DFT results

Calculations on Ge (Fd-3m) with Ga on 0.463% of the Ge sites (2.0×10²⁰ cm⁻³) (periodic array of neutral dopants, at the undoped r2SCAN lattice, no spin-orbit coupling, conduction band edge taken at L) with r2SCAN (remark: not checked against measurements) yield a hole–dopant scattering potential (rms matrix element × cell volume) for states 0.37 Å⁻¹ apart and 0.16 eV from the band edge of 68 eV Å³.
Calculations on bulk GaAs (F-43m) in which 3.12% of the arsenic sites are occupied by germanium (impurity density 6.9×10²⁰ cm⁻³) (neutral dopants in a periodic supercell, undoped r2SCAN lattice parameters, without SOC) with r2SCAN (remark: not checked against measurements) yield a hole–dopant scattering potential (rms matrix element × cell volume) for states 0.55 Å⁻¹ apart and 0.27 eV from the band edge of 75 eV Å³.
With HSE06 on r2SCAN geometries, we obtain for bulk SiGe (F-43m) in which 3.7% of the silicon sites are occupied by aluminum (impurity density 8.7×10²⁰ cm⁻³) (non-SOC calculation, ordered alloy host at its undoped r2SCAN lattice constants, periodic neutral impurity array) (remark: not checked against measurements) a hole–dopant scattering potential (rms matrix element × cell volume) for states 0.65 Å⁻¹ apart and 0.43 eV from the band edge of 47 eV Å³.
With HSE06 on r2SCAN geometries, we obtain for substitutional Si_(1−x)Tl_x (Fd-3m, x = 3.12%, [Tl] = 1.5×10²¹ cm⁻³) (neutral dopants in a periodic supercell, undoped r2SCAN lattice parameters, without SOC) (remark: not checked against measurements) a hole–dopant scattering potential (rms matrix element × cell volume) for states 0.82 Å⁻¹ apart and 0.32 eV from the band edge of 180 eV Å³.
Calculations on InAs:Be (F-43m, [Be] = 1.1×10²¹ cm⁻³, 6.25% of the In sublattice) (periodically repeated neutral impurity, at the pure host's r2SCAN+rVV10 lattice constants, SOC not included) with LAK on r2SCAN geometries (remark: not checked against measurements) yield a hole–dopant scattering potential (rms matrix element × cell volume) for states 0.73 Å⁻¹ apart and 0.26 eV from the band edge of 8 eV Å³.
With r2SCAN, we obtain for GaN (P63mc) at a doping level of 1.2×10²¹ cm⁻³ (2.78% substitution of Ga by Zn) (neutral dopants in a periodic supercell, undoped r2SCAN lattice parameters, without SOC) (remark: not checked against measurements) a hole–dopant scattering potential (rms matrix element × cell volume) for states 0.61 Å⁻¹ apart and 0.17 eV from the band edge of 54 eV Å³.
Calculations on InAs (F-43m) with Be on 1.56% of the In sites (2.8×10²⁰ cm⁻³) (periodic array of neutral dopants, at the undoped r2SCAN+rVV10 lattice, no spin-orbit coupling) with r2SCAN (remark: not checked against measurements) yield a hole–dopant scattering potential (rms matrix element × cell volume) for states 0.45 Å⁻¹ apart and 0.17 eV from the band edge of 16 eV Å³.
With r2SCAN, we obtain for bulk InAs (F-43m) in which 3.12% of the arsenic sites are occupied by germanium (impurity density 5.6×10²⁰ cm⁻³) (periodically repeated neutral impurity, at the pure host's r2SCAN+rVV10 lattice constants, SOC not included) (remark: not checked against measurements) a hole–dopant scattering potential (rms matrix element × cell volume) for states 0.52 Å⁻¹ apart and 0.24 eV from the band edge of 86 eV Å³.